Relaxed structures from a DFT study of the reaction SiH2Cl2* → SiHCl2* + H* on Si-terminated TaSi2(10-12) precovered with 7.9 CH3O per nm²

They can include metastable forms and reference structures, such as a clean host or a free molecule. Learned potentials proposed many of the starting structures, and made any amorphous part.

A slab (C12H36O12Si60Ta27), relaxed in rev-vdW-DF2 with the first 45 atoms held:
147
Lattice="14.3049 0 0 -4.6427 10.6756 0 0 0 25" pbc="T T F"
Si 10.787 1.638 6
Si 6.519 2.264 6.038
Si -0.298 5.197 6
Si 9.74 5.822 6.038
Si 2.923 8.755 6
Si -1.344 9.381 6.038
Si 13.721 0.529 6.488
Si 2.636 4.087 6.488
Si 5.857 7.646 6.488
Ta 8.317 0.564 6.88
Si 4.068 1.101 6.86
Ta 11.538 4.123 6.88
Si 7.289 4.66 6.86
Ta 0.454 7.681 6.88
Si 10.509 8.218 6.86
Ta 0.257 3.004 7.31
Ta 3.478 6.563 7.31
Ta 6.698 10.121 7.31
Ta 1.67 0.107 7.74
Ta 4.891 3.665 7.74
Ta 8.112 7.224 7.74
Si 9.069 3.049 7.759
Si -2.015 6.607 7.759
Si 1.205 10.166 7.759
Si 12.182 1.921 8.132
Si 1.098 5.48 8.132
Si 4.319 9.038 8.132
Si 6.761 2.045 8.581
Si 2.493 2.671 8.62
Si 9.981 5.604 8.581
Si 5.714 6.229 8.62
Si -1.103 9.162 8.581
Si 8.935 9.788 8.62
Si 9.695 0.936 9.069
Si -1.389 4.494 9.069
Si 1.831 8.053 9.069
Si 0.042 1.508 9.442
Si 3.263 5.067 9.442
Si 6.483 8.625 9.442
Ta 4.291 0.971 9.461
Ta 7.512 4.53 9.461
Ta 10.733 8.088 9.461
Ta 10.536 3.411 9.891
Ta -0.548 6.97 9.891
Ta 2.672 10.528 9.891
Si 5.027 3.444 10.319
Ta 0.851 4.028 10.286
Ta 4.084 7.635 10.268
Si -2.832 10.549 10.322
Ta 11.962 0.563 10.371
Si 8.302 7.03 10.354
Si 8.131 2.326 10.666
Si 0.316 9.434 10.7
Si 11.385 5.883 10.772
Si 2.725 2.456 11.219
Si 12.779 3.134 11.189
Si 5.928 6.017 11.21
Si 9.171 9.562 11.164
Si 4.95 10.204 11.156
Si 1.701 6.642 11.251
Si -2.177 8.443 11.634
Si 5.648 1.39 11.711
Si 8.872 4.946 11.764
Ta 0.278 1.376 11.979
Si 10.219 1.887 12.015
Ta 6.712 8.515 12.039
Ta 3.494 4.981 12.065
Si -0.756 5.469 12.109
Si 2.532 9.006 12.175
Ta 3.325 0.22 12.395
Ta 6.505 3.809 12.41
Ta 9.812 7.41 12.528
Ta 7.904 0.829 12.797
Si 1.178 4.235 12.841
Si 4.356 7.496 12.839
Ta 0.054 7.949 12.818
Ta 11.119 4.392 12.911
Si 12.236 1.748 13.151
Si 4.107 2.662 13.247
Si -3.613 9.825 13.186
Si 7.375 6.397 13.323
Si 8.764 3.089 13.496
Si 0.92 10.297 13.471
Si 8.223 10.05 13.646
O 0.717 2.762 13.664
Si 5.062 9.812 13.727
Si -2.267 7.215 14.052
O 6.447 5.184 14.183
O 8.744 6.597 14.391
Si 2.733 5.964 14.486
O 1.32 7.035 14.525
O -2.332 5.488 14.594
O 6.622 0.291 14.684
O 9.774 3.895 14.658
C 0.758 2.312 15.03
H -0.333 5.197 15.135
H -0.12 1.671 15.188
H 1.676 1.721 15.177
O 8.493 9.966 15.314
O 3.918 6.76 15.409
O 5.3 9.566 15.392
H 5.493 1.859 15.48
C -1.345 4.979 15.509
H -1.477 3.89 15.589
C 6.419 4.819 15.559
H 0.731 3.174 15.7
H 5.572 4.135 15.697
O 2.143 4.907 15.692
O -2.354 7.726 15.694
H -1.62 9.692 15.723
C 6.195 1.074 15.805
H 3.341 3.197 15.8
H 7.35 4.302 15.841
C 8.758 6.987 15.776
C 1.033 7.678 15.792
H -0.027 7.959 15.795
H 1.664 8.574 15.903
H 9.259 0.779 15.977
H 10.797 2.712 16.039
C 10.066 3.535 16.012
H 9.694 7.519 15.974
H 7.902 7.646 15.994
H -3.374 9.523 16.004
H 11.89 0.786 16.072
H 6.279 5.715 16.177
C -2.392 9.049 16.191
H 7.084 1.538 16.258
C 4.649 10.408 16.331
C 2.955 4.016 16.438
H 8.713 6.083 16.401
C 7.937 10.665 16.404
H 5.696 0.419 16.539
H 9.141 3.214 16.517
H 10.476 4.418 16.52
H -1.489 5.461 16.488
H 3.61 10.084 16.503
H 1.214 6.973 16.616
C 3.94 7.092 16.79
H 3.815 4.525 16.901
H 3.617 8.129 16.945
H 13.392 0.451 16.997
H 7.383 9.967 17.052
H 2.342 3.575 17.241
H 4.975 7.006 17.159
H -2.22 9.007 17.28
H 5.196 10.365 17.286
H 3.289 6.437 17.391
